Q: What does PBE0 give for a neutral missing In atom in wurtzite InN (36 atoms/cell)?
A: The computed widest gap near the Fermi level is 0.613 eV, the computed gap between filled and empty levels is 0.613 eV, the net spin moment of the cell is 3 μB and the largest spin moment on one atom is 0.647 μB.
In experiments on undoped InN (P63mc), the band gap is 0.7 eV (approximate).

Task: estimate the HSE06 result for a neutral N-on-C antisite in Cs2LiIrC6N6 in Fm-3m (32-atom cell) (remark: doubtful: the cell's symmetry or starting geometry may have kept it from a lower structure).
Answer: computed widest gap near the Fermi level 4.526 eV and computed gap between filled and empty levels 1.768 eV